Calculated properties

When Cr2 Ge2 Y1 (#139) is calculated with mBEEF, the magnetic moment is 0.00 μ_B/atom. We ran r2SCAN on Fe2TeS6 (P42/mnm) (at 10 GPa) and found that its unit cell dimension a is 5.298 angstrom, its length of lattice vector c is 10.79 angstrom, its D<sub>calc</sub> is 4.733 g/cm^3, its average nearest-neighbor distance is 2.244 angstrom, its shortest S–neighbor distance in the first coordination shell is 2.211 angstrom and its maximum first-shell S–neighbour separation r<sub>max</sub> is 2.529 angstrom. When BaMgAu (P4/nmm) is calculated with WC (remark: doubtful: it relaxed to a cell whose proportions differ from the given one's by over 8%), the average volume per atom is 28.7 Å^3/atom. We ran LDA on Cu5Co7 (P3m1) and found that its DOS within ~0.4 eV of E<sub>F</sub> is 0.938 states/eV per atom, its electron spin polarization in an energy window around E<sub>F</sub> is -41.96 % and its maximum local spin moment is 1.565 μ_B. We ran BEEF-vdW on Chevrel-phase Mo<sub>3</sub>S<sub>4</sub> (under uniaxial strain of -1.5% in the [1-100] direction) and found that its strain energy E<sub>s</sub> is 1.049 meV per atom and its axial stress under uniaxial loading (tensile positive) is -1.014 GPa. When Cu1 V9 (#65) is calculated with r2SCAN, the average volume per atom is 13.1 Å^3/atom. When C2H4N2S2 (P21/c) (at 2 GPa) is calculated with rVV10, the average volume per atom is 11.0 Å^3/atom. We ran PBEsol+DMFT on Ba1 Mn2 Sn2 (#139) and found that its highest long-lived on-site d-electron moment in the paramagnetic (PM) phase is 3.565 μ_B and its max. d-shell μ<sub>inst</sub> is 3.691 μ_B. We ran HSE06 on Sc4SnAsTe2 (P2/m) and found that its bulk elastic modulus is 72 GPa. When Cu1 Hf2 V3 (#166) is calculated with MACE-MPA-0 (machine-learned potential), the lowest zone-center optical phonon frequency (negative if imaginary) is 65.66 cm^-1. We ran SevenNet-0 (machine-learned potential) on CaTl2Se2O8 (R-3m) and found that its enthalpy of formation is -1.23 eV/atom. When Al1 Ga1 Sb2 (#156) is calculated with LDA, the average volume per atom is 28.1 Å^3/atom. When Na1 O7 Sc1 V2 (#5) is calculated with HSE06, the calculated E<sub>g</sub> (direct) is 4.811 eV. When Cu1 Np1 O1 P1 (#129) is calculated with LDA, the DOS within ~0.2 eV of E<sub>F</sub> is 1.363 states/eV per atom, the electron spin polarization in an energy window around E<sub>F</sub> is 95.72 % and the maximum local spin moment is 3.134 μ_B. When B1 Ir1 O3 (#167) is calculated with PBEsol, the c<sub>33</sub> is 234.0 GPa, the c<sub>44</sub> is 135.3 GPa, the Poisson's ratio (Voigt–Reuss–Hill average) is 0.314, the polycrystalline longitudinal elastic wave velocity v<sub>l</sub> is 6.538 km/s, the aggregate shear-wave velocity V<sub>S</sub> is 3.405 km/s and the Debye temperature (elastic) is 542.8 K. We ran PET-MAD-S 1.6 (machine-learned potential) on Al3 Ga1 N7 Sc3 (#160) (+2% strain along [1-100], no Poisson relaxation) and found that its strain energy E<sub>s</sub> is 5.611 meV per atom and its axial stress under uniaxial loading (tensile positive) is 9.046 GPa.